Compound  Symmetry  Functional  Result
Zr2FeCo  Fm-3m  DFT (r2SCAN)  mean Bader basin volume V<sub>Bader</sub> of Zr 14.4 Å3; mean Bader basin volume V<sub>Bader</sub> of Fe 18.5 Å3; mean Bader basin volume V<sub>Bader</sub> of Co 18.2 Å3
TiSb(PO4)3  R3c  DFT (r2SCAN)  mean Bader basin volume V<sub>Bader</sub> of Ti 6.7 Å3; mean Bader basin volume V<sub>Bader</sub> of Sb 8.3 Å3; mean Bader basin volume V<sub>Bader</sub> of P 2.8 Å3; mean Bader basin volume V<sub>Bader</sub> of O 16.1 Å3